Calculated properties

Compound & Space group & System & Functional & Remark & Result \\
\hline
intermetallic CaScMg$_{2}$Pd$_{4}$ & R-3m & - & DFT-r2SCAN & - & wavelength of the reflectance dip 570 nm; reflectivity at the dip 50 % \\
alpha-KMo$_{2}$O$_{2}$(PO$_{4}$)(P$_{2}$O$_{7}$) & - & - & r2SCAN+U & - & oxygen 2p occupation number per atom 4.9; occupied O 2p band center relative to the valence band maximum -3.93 eV \\
intermetallic CaLaSn$_{4}$ & Cmcm & - & DFT-r2SCAN & - & imaginary part of the interband dielectric function at 3 eV 13; imaginary part of the interband dielectric function at 5 eV 6.2 \\
thulium silver germanide (TmAgGe) & P-62m & - & DFT-r2SCAN & - & thulium 5d occupation number per atom 2.1; normalized first moment of the occupied Tm 5d projected density of states about E$_{F}$ -2.87 eV; silver 4d occupation number per atom 9.7; normalized first moment of the occupied Ag 4d projected density of states about E$_{F}$ -5.51 eV; germanium 4s occupation number per atom 1.4; normalized first moment of the occupied Ge 4s projected density of states about E$_{F}$ -9.07 eV \\
intermetallic Zr$_{6}$MoAu & I4/mmm & - & DFT-r2SCAN & - & reflectivity (450 nm) 58 %; reflectivity (550 nm) 61 %; reflectivity (633 nm) 61 %; reflectivity (650 nm) 62 % \\
MnGaPaO5 & C2/c & - & r2SCAN+U & - & V/N 11.8 Å3/atom \\
intermetallic V$_{2}$Co$_{3}$Rh$_{3}$ & Pmmm & - & DFT-r2SCAN & - & V 3d projected DOS at the Fermi level (states/eV per V atom) 0.48; Co 3d projected DOS at the Fermi level (states/eV per Co atom) 0.87; Rh 4d projected DOS at the Fermi level (states/eV per Rh atom) 0.37 \\
intermetallic Rh$_{12}$Ir$_{3}$Pt & P4/mmm & - & DFT-r2SCAN & - & avg. Bader vol. (Rh) 13.4 Å³; avg. Bader vol. (Ir) 15.3 Å³; avg. Bader vol. (Pt) 15.9 Å³ \\
C15 HfCo$_{2}$ & Fd-3m & - & DFT-r2SCAN & - & μ$_{0M}$ 0.58 T; spin polarization at the Fermi level 8 % \\
intermetallic Nb$_{3}$Ir$_{2}$In$_{3}$ & P-62m & - & DFT-r2SCAN & - & bare conduction-electron plasma energy E$_{p}$ 3.19 eV; lowest unscreened intraband plasma energy over electric-field directions 2.82 eV; energy of the lowest-lying plasmon 14.14 eV; opaque-surface solar absorptance α$_{sol}$ 41 %; visible light transmittance of a 10 nm film 19 %; hyperbolic bandwidth 0.00 eV \\
cubic CdF$_{2}$ & - & - & DFT-r2SCAN & - & cadmium 4d occupation number per atom 10; occupied Cd 4d band center relative to the valence band maximum -4.58 eV; fluorine 2p occupation number per atom 5.8; occupied F 2p band center relative to the valence band maximum -1.63 eV \\
Cs3NpCl6 & C2/m & 237Np Mössbauer spectrum & DFT-r2SCAN & - & Np isomer shift relative to NpAl$_{2}$ 30 mm/s \\
intermetallic Nb$_{6}$W$_{2}$Mo & C2/m & - & DFT-r2SCAN & - & Nb 4d projected DOS at the Fermi level (states/eV per Nb atom) 0.92; W 5d projected DOS at the Fermi level (states/eV per W atom) 0.59; Mo 4d projected DOS at the Fermi level (states/eV per Mo atom) 0.56 \\
intermetallic Hf$_{3}$Cu$_{4}$Ga$_{4}$ & Immm & - & DFT-r2SCAN & - & Drude plasma energy ħΩ_p 3.51 eV; r.m.s. Fermi speed 4.99 ×10⁵ m/s; interconnect figure of merit ρλ 21.2 ×10⁻¹⁶ Ω m²; lowest plasma frequency ω$_{p}$ 3.21 eV; ħω_p (max) 4.02 eV; ρλ product along the best axis 17.9 ×10⁻¹⁶ Ω m² \\
Tl$_{5}$Te$_{2}$At & I4/mcm & - & r2SCAN+rVV10 & - & main component V$_{zz}$ of the EFG tensor at Te 5.59 ×10²¹ V/m²; electric field gradient asymmetry η at the tellurium nucleus 0.09; main component V$_{zz}$ of the EFG tensor at At 10.7 ×10²¹ V/m²; electric field gradient asymmetry η at the astatine nucleus 0.00 \\
calcium gold germanide (Ca$_{2}$AuGe$_{3}$) & Fmmm & - & DFT-r2SCAN & - & lightness (L*) 73; a* -4; b* -2; C* (CIELAB color) 5 \\
Ba2SrBi2 & P-3m1 & - & r2SCAN+rVV10 & - & E$_{f}$ -1.11 eV atom⁻¹ \\
Na2YNpO6 & P21/c & - & DFT-r2SCAN & - & main component V$_{zz}$ of the EFG tensor at Np 8.99 ×10²¹ V/m²; electric field gradient asymmetry η at the neptunium nucleus 0.39 \\
intermetallic Ba$_{5}$LaPd$_{4}$ & C2/m & - & DFT-r2SCAN & - & shear modulus μ 10.1 GPa; Young's modulus (Y) 26.2 GPa; transverse contraction ratio 0.29; density ρ 5.36 g/cm^3; bulk modulus of elasticity 20.7 GPa; universal anisotropy index A^U 0.45 \\
intermetallic Tb$_{2}$Mg & I4/mmm & - & DFT-r2SCAN & - & real part of the relative permittivity at 633 nm 1.2; imaginary permittivity ε″ at 633 nm 20 \\
LiSr2Be(B2O5)(BO3) & P21/c & - & DFT-r2SCAN & - & boron 2p occupation number per atom 1.1; occupied B 2p band center relative to the valence band maximum -4.14 eV; oxygen 2p occupation number per atom 5.0; occupied O 2p band center relative to the valence band maximum -2.46 eV \\
intermetallic Nb$_{4}$NiRh$_{4}$ & I4/mmm & - & DFT-r2SCAN & - & main component V$_{zz}$ of the EFG tensor at Nb -1.56 ×10²¹ V/m²; electric field gradient asymmetry η at the niobium nucleus 0.84; magnitude of the Nb quadrupole coupling constant 12.1 MHz; highest nuclear quadrupole resonance frequency of niobium 1.89 MHz; main component V$_{zz}$ of the EFG tensor at Ni -0.36 ×10²¹ V/m²; electric field gradient asymmetry η at the nickel nucleus 0.00 \\
intermetallic La$_{3}$Ni$_{2}$Ga$_{3}$ & C2/m & - & DFT-r2SCAN & - & hyperbolic bandwidth 0.00 eV; ⟨ε$_{2}$^inter⟩ (800–2500 nm) 42 \\
Mg2NbRh3 & P-3m1 & - & DFT-r2SCAN & metallic, and in good metals electrons carry most of the heat & K/μ 2.08; speed of longitudinal sound waves 5.80 km s⁻¹; transverse elastic wave velocity v$_{t}$ 3.14 km s⁻¹; v$_{m}$ 3.50 km s⁻¹; Debye temperature (Θ$_{D}$) 422 K; minimum phonon thermal conductivity 1.1 W/m-K \\
Ti6CoBi2 & P-62m & - & DFT-r2SCAN & - & DOS at E$_{F}$ 0.54 per eV per atom \\
KHf2N3 & Cmcm & - & r2SCAN shifted to the HSE06 gap & - & refractive index in the long-wavelength limit 2.50; high-frequency relative permittivity 6.23; index of refraction at 589 nm 2.62; optical birefringence (λ → ∞) 0.094; 589 nm birefringence 0.349; photon energy at which the direct absorption coefficient reaches 1 μm⁻¹ 1.74 eV \\
calcium gold zinc arsenide (Ca$_{3}$Au$_{2}$Zn$_{2}$As$_{4}$) & P-3m1 & - & DFT-r2SCAN & - & imaginary part of the interband dielectric function at 3 eV 15; imaginary part of the interband dielectric function at 5 eV 8.0 \\
LiSr2ReN4 & P21/m & - & r2SCAN shifted to the HSE06 gap & - & refractive index in the long-wavelength limit 2.34; high-frequency relative permittivity 5.48; index of refraction at 589 nm 2.46; optical birefringence (λ → ∞) 0.062; 589 nm birefringence 0.073; Abbe's number 14 \\
barium hexahydroxocuprate(II) & No. 14 & - & DFT-r2SCAN & - & second-order elastic constant C$_{44}$ 38.6 GPa; second-order elastic constant C$_{55}$ 25.1 GPa; second-order elastic constant C$_{66}$ 23.1 GPa; second-order elastic constant C$_{15}$ -8.3 GPa; second-order elastic constant C$_{25}$ -5.5 GPa; second-order elastic constant C$_{35}$ 2.3 GPa \\
Ca3SbP & Pnma & - & r2SCAN+rVV10 & - & main component V$_{zz}$ of the EFG tensor at Sb -4.73 ×10²¹ V/m²; electric field gradient asymmetry η at the antimony nucleus 0.27; magnitude of the Sb quadrupole coupling constant 62.2 MHz; highest nuclear quadrupole resonance frequency of antimony 18.4 MHz; main component V$_{zz}$ of the EFG tensor at P -1.53 ×10²¹ V/m²; electric field gradient asymmetry η at the phosphorus nucleus 0.97 \\
MnP$_{5}$O$_{15}$ & P2$_{1}$/m & - & r2SCAN+U+rVV10 & - & avg. Bader vol. (Mn) 6.5 Å³; avg. Bader vol. (P) 2.9 Å³; avg. Bader vol. (O) 16.4 Å³ \\
sodium neptunium oxide (Na$_{3}$Np$_{4}$O$_{12}$) & C2/c & - & r2SCAN shifted to the HSE06 gap & - & photon energy at which the direct absorption coefficient reaches 1 μm⁻¹ 2.90 eV; calculated blueshift of the absorption onset from the bandgap 0.10 eV; photon energy at which the direct absorption coefficient reaches 10 μm⁻¹ 3.39 eV; α$_{direct}$ at λ = 589 nm 0.00 per μm; theoretical maximum power conversion efficiency of a 0.5 μm thick solar cell from direct absorption 5.9 % \\